DFT results

Compound & Case & Functional & Remark & Result \\
\hline
clean TiN(100) & reaction Ru(EtCp)2 → C14H17Ru* + H* (by C-H scission, on the surface's metal atoms; Ru(EtCp)2 = bis(ethylcyclopentadienyl)ruthenium) at a full inhibitor layer of (dimethylamino)dimethyl(octyl)silane (bound by SiMe2(nOct)(NMe2) → SiC12H28N* + ½ H2; 1.1 per nm²), 1.78 nm² supercell, gas pressure 10 Pa & transition-state theory on rev-vdW-DF2//r2SCAN+rVV10 & not checked against measurements; its electronic state is in doubt; with estimated vibrations & Arrhenius activation energy of the reaction from the adsorbed state (250 °C) 1.66 eV; log10 of the rate constant of the reaction from the adsorbed state in s⁻¹ (250 °C) -2.5 \\
amorphous HfO$_2$ surface with an OH density of 6.7 nm⁻² & reaction C6H9* + H2O → BuCCH + OH* at a full inhibitor layer of 1-hexyne (bound by BuCCH + OH* → C6H9* + H2O; 5.0 per nm²), 1.19 nm² supercell, gas pressure 10 Pa & transition-state theory on rev-vdW-DF2//r2SCAN+rVV10 & r2SCAN+rVV10 missed its lab check on layers' densities and losses; one patch of a glass that a learned potential made; other bonds change too; the reference surface relaxed to a lower form & Arrhenius activation energy of the reaction from the adsorbed state (250 °C) 0.51 eV; log10 of the rate constant of the reaction from the adsorbed state in s⁻¹ (250 °C) 8.4; log10 of the reverse rate constant in s⁻¹ (250 °C) 4.6; log10 of the reaction probability per collision (250 °C) -1.5 \\
hydroxylated rutile SnO$_2$ (110) slab with 4.7 terminal OH/nm² and 4.7 bridging OH/nm² & reaction O-H* + RuCp2 → O-Ru(C5H5)* + CpH (RuCp2 = bis(cyclopentadienyl)ruthenium), 1.29 nm² supercell, gas pressure 10 Pa & transition-state theory on optB88-vdW//r2SCAN+rVV10 & r2SCAN+rVV10 missed its lab check on sticking probabilities; an electron probably moves on adsorption; other bonds change too; sensitive to the slab's thickness & Arrhenius activation energy of the reaction from the adsorbed state (250 °C) 1.62 eV; log10 of the rate constant of the reaction from the adsorbed state in s⁻¹ (250 °C) -3.1 \\
bare Ru(0001) surface & reaction Ru(tmm)(CO)3 → Ru(tmm)(CO)2* + CO* (Ru(tmm)(CO)3 = tricarbonyl(trimethylenemethane)ruthenium) at a full inhibitor layer of (dimethylamino)dimethyl(octyl)silane (bound by SiMe2(nOct)(NMe2) → SiC12H28N* + ½ H2; 1.9 per nm²), 1.57 nm² supercell, gas pressure 10 Pa & transition-state theory on r2SCAN+rVV10 & not checked against measurements; from a constrained structure, not a true saddle; the rate leaves out the wait in a deeper state, so may be far too fast; the top may be a constrained point on the way into the layer; with estimated vibrations & Arrhenius activation energy of the reaction from the adsorbed state (250 °C) 0.61 eV; log10 of the prefactor of the reaction from the adsorbed state in s⁻¹ (250 °C) 12.1; log10 of the rate constant of the reaction from the adsorbed state in s⁻¹ (250 °C) 6.2; log10 of the reverse rate constant in s⁻¹ (250 °C) -12.3; log10 of the reaction probability per collision (250 °C) -2.8 \\
bare Cu(111) surface & reaction Hf(NMe2)4 → C8H23HfN4* + H* (by C-H scission; Hf(NMe2)4 = tetrakis(dimethylamido)hafnium) at a full inhibitor layer of butyltrihydroxysilane (bound by Si(nBu)(OH)3 → SiC4H11O3* + ½ H2; 5.4 per nm²), less one molecule per cell,, 1.48 nm² supercell, gas pressure 10 Pa & transition-state theory on rev-vdW-DF2//r2SCAN+rVV10 & not checked against measurements; from a constrained structure, not a true saddle; the inhibitors move aside, over an unknown barrier; the reference layer relaxed to a lower form; with estimated vibrations & Arrhenius activation energy of the reaction from the adsorbed state (250 °C) 3.48 eV; log10 of the rate constant of the reaction from the adsorbed state in s⁻¹ (250 °C) -23.6; log10 of the reaction probability per collision (250 °C) -38.9 \\
bare W(110) surface & reaction [C4H9S]* + W(CO)6 → [C4H9S]W(CO)5* + CO at a full inhibitor layer of butanethiol (bound by BuSH → C4H9S* + ½ H2; 6.1 per nm²), less one molecule per cell,, 1.48 nm² supercell, gas pressure 10 Pa & transition-state theory on optB88-vdW//r2SCAN+rVV10 & not checked against measurements; from a constrained structure, not a true saddle; the reference layer relaxed to a lower form; the top may be a constrained point on the way into the layer; with estimated vibrations & Arrhenius activation energy of the reaction from the adsorbed state (250 °C) 1.92 eV; log10 of the rate constant of the reaction from the adsorbed state in s⁻¹ (250 °C) -9.4; log10 of the reaction probability per collision (250 °C) -20.0 \\
GaN(0001), with OH on three in four of the top Ga atoms and H2O on the rest & reaction O-H* + RuO4 → O-RuO3(OH)*, 1.05 nm² cell, gas at 10 Pa & transition-state theory on optB88-vdW//r2SCAN+rVV10 & r2SCAN+rVV10 missed its lab check on sticking probabilities; a higher saddle may lie on the way; a lower path may exist; other bonds change too; the polar slab has an unscreened field; the slab has a lower form & Arrhenius activation energy of the reaction from the adsorbed state (250 °C) 0.88 eV; log10 of the rate constant of the reaction from the adsorbed state in s⁻¹ (250 °C) 2.3; log10 of the reverse rate constant in s⁻¹ (250 °C) 10.9; log10 of the forward rate per site in s⁻¹, ignoring the reverse reaction (250 °C) -5.7 \\
dehydrated amorphous SiO$_2$ with 1.4 free OH groups per nm² and strained, exposed Si atoms & reaction O-H* + Ru(tmm)(CO)3 → O-Ru(CO)3(tmm·H)* (Ru(tmm)(CO)3 = tricarbonyl(trimethylenemethane)ruthenium) at a full inhibitor layer of (dimethylamino)trimethylsilane (bound by SiMe3(NMe2) → SiC3H9* + C2H6N*; 0.7 per nm²), 1.45 nm² supercell, gas pressure 10 Pa & transition-state theory on rev-vdW-DF2//r2SCAN+rVV10 & not checked against measurements; one patch of a glass that a learned potential made; the slab has a lower form; with estimated vibrations & Arrhenius activation energy of the reaction from the adsorbed state (250 °C) 1.04 eV; log10 of the rate constant of the reaction from the adsorbed state in s⁻¹ (250 °C) 2.7; log10 of the reverse rate constant in s⁻¹ (250 °C) 2.2; log10 of the forward rate per site in s⁻¹, ignoring the reverse reaction (250 °C) -6.1 \\
amorphous Si3N4 with 4.3 NH2 and 4.3 NH per nm² & reaction N-H* + MoCl5 → N-MoCl4* + HCl at a full inhibitor layer of phenol (bound by phenol → C6H5O* + H*; 1.7 per nm²), less one molecule per cell,, 1.16 nm² cell, gas at 10 Pa & transition-state theory on rev-vdW-DF2//r2SCAN+rVV10 & not checked against measurements; its edge-sharing tetrahedra may be unusually reactive; its electronic state is in doubt; one patch of a glass that a learned potential made; the slab has a lower form; with estimated vibrations & Arrhenius activation energy of the reaction from the adsorbed state (400 °C) 0.66 eV; log10 of the rate constant of the reaction from the adsorbed state in s⁻¹ (400 °C) 8.3 \\
bare Mo(110) & reaction Mo(cht)(CO)3 → Mo(cht)(CO)2* + CO* (Mo(cht)(CO)3 = tricarbonyl(cycloheptatriene)molybdenum) at a full inhibitor layer of acetic acid (bound by AcOH → C2H3O* + O* + ½ H2; 3.9 per nm²), less one molecule per cell,, 1.54 nm² cell, gas at 10 Pa & transition-state theory on r2SCAN+rVV10 & not checked against measurements; a higher saddle may lie on the way; with estimated vibrations & Arrhenius activation energy of the reaction from the adsorbed state (250 °C) 0.33 eV; log10 of the prefactor of the reaction from the adsorbed state in s⁻¹ (250 °C) 13.1; log10 of the rate constant of the reaction from the adsorbed state in s⁻¹ (250 °C) 9.9; log10 of the reverse rate constant in s⁻¹ (250 °C) 8.9; log10 of the forward rate per site in s⁻¹, ignoring the reverse reaction (250 °C) 4.1 \\
amorphous Al2O3 with 7.2 OH per nm² & reaction O-H* + InCp → O-In* + CpH (InCp = (cyclopentadienyl)indium) at a full inhibitor layer of aniline (bound by aniline + OH* → C6H6N* + H2O; 4.5 per nm²), less one molecule per cell,, 1.11 nm² cell, gas at 10 Pa & transition-state theory on optB88-vdW//r2SCAN+rVV10 & not checked against measurements; one patch of a glass that a learned potential made; the slab has a lower form; with estimated vibrations & Arrhenius activation energy of the reaction from the adsorbed state (250 °C) 0.78 eV; log10 of the rate constant of the reaction from the adsorbed state in s⁻¹ (250 °C) 4.8; log10 of the reverse rate constant in s⁻¹ (250 °C) 0.2; log10 of the rate constant of desorption of the gaseous product in s⁻¹ (250 °C) 12.8; log10 of the reaction probability per collision (250 °C) -7.1 \\
amorphous-like RuO$_2$ layer on Ru(0001) with 3.8 surface OH per nm² (modelling Ru's native oxide) & reaction [C4H9O3P]H* + Ru(EtCp)2 → [C4H9O3P]Ru(EtCp)* + EtCpH (Ru(EtCp)2 = bis(ethylcyclopentadienyl)ruthenium) at a full inhibitor layer of butylphosphonic acid (bound by BuPO3H2 + OH* → PC4H10O3* + H2O; 3.8 per nm²), less one molecule per cell,, 1.57 nm² supercell, gas pressure 10 Pa & transition-state theory on optB88-vdW//r2SCAN+rVV10 & not checked against measurements; from a constrained structure, not a true saddle; its electronic state is in doubt; one patch of a glass that a learned potential made; the reference layer relaxed to a lower form; with estimated vibrations & Arrhenius activation energy of the reaction from the adsorbed state (250 °C) 2.12 eV; log10 of the rate constant of the reaction from the adsorbed state in s⁻¹ (250 °C) -6.9; log10 of the reverse rate constant in s⁻¹ (250 °C) 3.7; log10 of the reaction probability per collision (250 °C) -14.2 \\